First-principles data

Q: What does N12 give for PtSeTe (C2/m)?
A: The density of states within about 0.4 eV of the Fermi level is 0.365 states/eV per atom.

Task: estimate the HSE result for Sr₂Au₃Al₆ (P-62m, hexagonal).
Answer: density of states within about 0.4 eV of the Fermi level 0.359 states/eV per atom

Q: What does DFT-LDA give for neutral nitrogen at an interstitial site in AuCu₁₄Zn (Amm2, orthorhombic) (48-atom host supercell)?
A: The density of states within about 0.4 eV of the Fermi level is 0.283 states/eV per atom.

Q: What does HSE give for selenium-site sulfur (3-fold site) in LaZr₄Se₈ (R-3m, rhombohedral) (1 in every 16 substituted)?
A: The density of states within about 0.4 eV of the Fermi level is 0.317 states/eV per atom.

Task: estimate the HSE result for Nb5Te (C2/m).
Answer: density of states within about 0.4 eV of the Fermi level 0.528 states/eV per atom

Q: What does GGA-PBEsol give for platinum-site iridium (next to 8 Pt and 4 V) in V₂Pt₃ (I4/mmm, tetragonal) (1 in every 15 substituted)?
A: The density of states within about 0.4 eV of the Fermi level is 0.793 states/eV per atom.

Task: estimate the HSE result for a neutral Ba interstitial in BaMgAgGa (R3m) (32-atom cell).
Answer: density of states within about 0.4 eV of the Fermi level 0.493 states/eV per atom

Task: estimate the HSE result for a neutral selenium vacancy defect in Bi₃Se₃O (P6₃/m, hexagonal) (28-atom host supercell).
Answer: density of states within about 0.4 eV of the Fermi level 0.238 states/eV per atom

Task: estimate the OFR2 result for strontium-site lanthanum in tetragonal Sr₂CoMoO₆ (1 in every 6 substituted) (remark: not the ground state).
Answer: density of states within about 0.4 eV of the Fermi level 0.194 states/eV per atom, spin polarisation near the Fermi level -76.62 %, net spin moment of the cell 8 μB and largest spin moment on one atom 2.491 μB

Task: estimate the GGA-PBEsol result for strontium-site potassium in SrRu₂BGe₂ (P4/mmm, tetragonal) (1 in every 4 substituted).
Answer: density of states within about 0.4 eV of the Fermi level 0.326 states/eV per atom

Task: estimate the GGA-PBEsol result for BaAuIn2Ge (Fmm2).
Answer: density of states within about 0.4 eV of the Fermi level 0.358 states/eV per atom

Task: estimate the HSE result for Sb substituting for Ge (site 2 of 2) in Y8Ge5S (I-4) (1 in 10) (remark: doubtful: the cells may differ in a second way, such as a distortion that only some of them made, so their differences needn't come from the stated change).
Answer: density of states within about 0.4 eV of the Fermi level 0.561 states/eV per atom

Q: What does r²SCAN give for Ca₃Ag₆Sn₅Si (Fmm2, orthorhombic)?
A: The density of states within about 0.4 eV of the Fermi level is 0.331 states/eV per atom and the energy of mixing from CaAg2Si2 and CaAg2Sn2 in the I4/mmm structure is 10.76 meV/atom.

Task: estimate the r²SCAN result for hafnium-site titanium in HfNb₃V₂N₆ (P3m1, trigonal) (1 in every 4 substituted).
Answer: density of states within about 0.4 eV of the Fermi level 0.319 states/eV per atom

Q: What does GGA-PBEsol give for gallium-site cadmium in AuGa₂ (I4/mmm, tetragonal) ((001)-oriented, in-plane biaxial strain of -1%, 1 of 16 sites doped)?
A: The density of states within about 0.4 eV of the Fermi level is 0.310 states/eV per atom.

Task: estimate the MS2 result for ScPdCu₂Ni₂ (Imm2, orthorhombic).
Answer: density of states within about 0.4 eV of the Fermi level 0.739 states/eV per atom